DFT results

According to DFT-PBEsol, the (010) facet of B₂FeMn (space group #26) (slab thickness = 8.1 Å) has a net magnetic moment of 0.85 μB per atom.

At the DFT-PBEsol level, Cr₂N₅Ti₃ (space group #12) shows a net magnetic moment of 0.38 μB per atom.

At the DFT-PBEsol level, the (112̄0) facet of AlCoNi (space group #156) (slab thickness = 3.9 Å) shows a net magnetic moment of 0.46 μB per atom.

At the DFT-PBEsol level, the (010) facet of B₂FeNi (space group #26) (slab thickness = 7.8 Å) shows a net magnetic moment of 0.28 μB per atom.

According to PBE+D3(BJ), a sheet of Bi₂MnTe₄ (space group #166) (number of layers: 2) has a net magnetic moment of 0.71 μB per atom.

At the DFT-PBEsol level, AlFe (space group Pm-3m) shows a net magnetic moment of 0.34 μB per atom.

According to DFT-PBEsol, the (0001) facet of hexagonal Si₂V (slab thickness = 12.6 Å) has a net magnetic moment of 0.15 μB per atom.

As measured, MnP (Pnma) has a saturation moment per atom of 0.65 μB (saturation moment per Mn atom). According to DFT-PBE, orthorhombic MnP (space group #62) has a net magnetic moment of 0.70 μB per atom.

According to RPBE, a (001) film of AlCo (thickness t ≈ 12 Å (ordered-cell indices), Ag substitution at the outermost Al sites) has a net magnetic moment of 0.37 μB per atom.

At the BLYP level, FeNiPt₂ (space group #123) shows a net magnetic moment of 1.15 μB per atom.

At the DFT (LDA) level, the (110) facet of Al₂CoNi (space group #123) (slab thickness = 8.2 Å) shows a net magnetic moment of 0.03 μB per atom.

According to DFT-PBEsol, Co₂La₂O₃Se₂ (space group #139) (remark: not the ground state) has a net magnetic moment of 0.63 μB per atom.

At the DFT-PBEsol level, MnSn2 (space group I4/mcm) shows a net magnetic moment of 0.68 μB per atom.

According to DFT-PBE, ordered TiTa₀.₅Nb₀.₅O₄ (space group #71) has a net magnetic moment of 0.12 μB per atom.

At the rev-vdW-DF2 level, a sheet of FeBi2Se4 (space group R-3m) (2 layers) shows a net magnetic moment of 0.57 μB per atom.

At the rev-vdW-DF2 level, a sheet of I₄NiPb (space group #12) (1 ML) shows a net magnetic moment of 0.33 μB per atom.